Calculated properties

surface reaction RuH(PF2)2(PF3)_ads → Ru(PF2)2(PF3)_ads + H_ads on single-crystal Ru(0001)
functional: harmonic transition-state theory on r²SCAN+rVV10//rev-vdW-DF2
remark: the same calculation in rev-vdW-DF2 missed its lab check on barriers; a ligand is bound by another atom than usual
common logarithm of the rate constant of the back reaction in s⁻¹ per site, at 300 °C and unit coverages: 8.2

the gas-phase dissociation c-C5F10 → C5F9 (SMILES F[C]1C(F)(F)C(F)(F)C(F)(F)C1(F)F) + F, parent molecule: decafluorocyclopentane
functional: B2GP-PLYP-D3(BJ)//ωB97X-D3(BJ)
remark: not checked against measurements
bond dissociation energy at 0 K: 4.67 eV

bare monoclinic HfO2 (-111) slab, band of the skeletal bend at Hf bonded to three Cl and two O (mixed with the antisymmetric Hf-O stretch of O bonded to four Hf; antisymmetric Hf-O stretch of O bonded to three Hf; the lower in wavenumber of 2 such; one mode per cell) at the reacting site after the step HfCl4 → HfCl3* + Cl*, 1.3 nm² cell
functional: r²SCAN+rVV10
remark: the product may have lower forms; less sure, as it couples to atoms that were held
weight of the assigned motion in the band: 31 %

O vacancy with one H inside, in amorphous InZnO (cation ratio In:Zn = 1:5)
functional: HISS
remark: a learned potential made the glass; not checked against measurements; leaves out levels buried in the valence band; some of its traps are shallow in r2SCAN, and may ionise in a larger cell
σ_sites of the occupied KS defect level, charge -1: 0.44 eV

InGaZnO4 in a low-density amorphous state at 5.53 g/cm³, hydroxyl's O at interstitial H (charge +1)
functional: HSE06 ΔSCF on r²SCAN geometries
remark: a learned potential made the glass; without the cell's charged background, about 0.2 eV higher per unit of positive charge; some sites aren't minima in HSE06; some sites include a lasting rearrangement of the glass
ΔEB(O 1s) relative to the O average in the defect-free film (mean of the 3 sites coordinated to 3 In): 1.29 eV
ΔEB(O 1s) averaged over the 4 sites with a first coordination shell of 1 In and 1 Ga, measured from the mean O value in the film without defects: 1.74 eV
O 1s core-level shift (CLS) averaged over the 3 sites with 1 In, 1 Ga and 1 Zn as bonded neighbours, referenced to the mean O binding energy in the defect-free film: 1.80 eV

Cl2 adsorbed on TiN(111), with a full layer of O in the places of the next N, and H on one O in three, coverage 1.08 per nm², intact
functional: r²SCAN+rVV10
remark: an idealized termination; at best metastable, as a reacted form is lower in r2SCAN+rVV10
adsorbate charge state from Bader charge analysis (net charge, electron gain negative): -0.15 e
ΔΦ_ads: 0.95 eV

aqueous conversion of [Si(C2HO4)(OH)3(H2O)] (trigonal bipyramidal, singlet, ligand bound by 1 carboxyl O, protonated at carboxyl O) to [Si(C2HO4)(OH)3] (tetrahedral, singlet, ligand bound by 1 carboxyl O, protonated at carboxyl O), balanced by liquid water; ligand, in any protonation state: oxalate
functional: ωB97M-V/SMD//B3LYP-D4 with 12 explicit outer waters and a learned potential's vibrations
remark: not checked against measurements; unsure by about 10 kJ/mol
ΔG° at 25 °C: 8.0 kJ/mol

the reaction H2O* + Cl* → HCl* + OH* on Al/Ir-terminated IrAl(110)
functional: r²SCAN+rVV10//rev-vdW-DF2
remark: not checked against measurements
reaction energy E_rxn, non-interacting separate adsorbates: 0.84 eV

4H-SiC(0001), with one OH on each top Si atom, ordered monolayer of the aminosilane C22H49NSi (O-H* + R-SiMe2(NMe2) → O-SiMe2R* + HNMe2, R = octadecyl), 2.44 molecules per nm², 1 per cell
functional: rev-vdW-DF2
remark: this kind of calculation missed its lab check; on the hexagonally stacked one of this polytype's two terraces; such changes were mostly too negative
surface-dipole contribution to the work function change on coating (vacuum-level step, no band bending): -0.18 eV

gas-phase reaction HfCpCl3 + Si(OH)(OSiH3)3 → Hf(OSi(OSiH3)3)CpCl2 + HCl, second reactant: a molecular model of a lone silanol; surface modeled: silica
functional: ωB97X-D3(BJ)
Hf-O distance (new bond, first product): 1.94 Å
first-product Mayer bond order for the newly created Hf–O bond: 0.99
Hirshfeld charge of Hf in the first product: 0.64 e
interatomic distance R(H-Cl) of the newly created bond in the second product: 1.28 Å
second-product Mayer bond order for the newly created H–Cl bond: 0.99

Mo substituted at the Ni position in non-crystalline Ni55W45, mean over sites
functional: PBEsol on r²SCAN geometries
remark: not checked against measurements; a learned potential made the glass; only 1 site gave a value; sites were chosen for an easy hop of the host's atom
jump barrier into an adjacent nickel vacancy: 0.18 eV

splitting of Ta(CH3O)5* into Ta(CH3O)4* and CH3O* on the Al3Ta(110) surface with aluminum as the outermost layer
functional: harmonic transition-state theory on rev-vdW-DF2
remark: this method missed its lab check on barriers; no saddle, as the path falls straight to the products
decadic logarithm of the forward rate coefficient in s⁻¹ at 200 °C: 7.0
decadic logarithm of the forward rate coefficient in s⁻¹ at 300 °C: 7.7
decadic logarithm of the forward rate coefficient in s⁻¹ at 400 °C: 8.2
common logarithm of the rate constant of the back reaction in s⁻¹ per site, at 300 °C and unit coverages: 6.6
log10 of the reaction probability per gas-surface collision at 300 °C: 0.0

one Mo interstitial in organosilicate glass (SiCOH) with one CH3 per Si, charge +1, mean over cells
functional: r2SCAN
remark: the glass is a bond-switching model; a saddle is unconfirmed
Bader charge of Mo at the migration saddle point: 0.97 e
M_tot at the migration TS: 3.7 μ_B
nearest-neighbour distance of Mo at the migration saddle point: 1.92 Å
transition-state strain energy of the glass matrix for migration: 1.24 eV

ZrB2 in P6/mmm, #191, point defect Ru_Zr, rich limits set by the pure elements or spontaneous vacancies, ignoring other compounds
functional: r2SCAN
remark: not checked against measurements; may not be converged with the cell's size
dissolution energy of Ru from bulk Ru (Zr-rich): 4.62 eV
dissolution energy of Ru from bulk Ru (B-rich): 1.42 eV

additional Ru atom in organosilicate glass (SiCOH) with a 25% fraction of CH2 bridging groups, charge 0, mean over cells
functional: HSE06 on r²SCAN geometries
remark: not checked against measurements; the glass is a bond-switching model
migration barrier over 10 Å from the lowest-energy site: 1.77 eV

an isolated pair of neutral Cl and Kr atoms, lowest electronic state found, classical scattering by the repulsive part of the potential, by centre-of-mass energy
functional: scalar-relativistic MP2
remark: not checked against measurements
transport cross-section σtr at E = 100 eV: 4.10 Å²
transport cross-section σtr at E = 300 eV: 2.40 Å²
transport cross-section σtr at E = 1000 eV: 1.14 Å²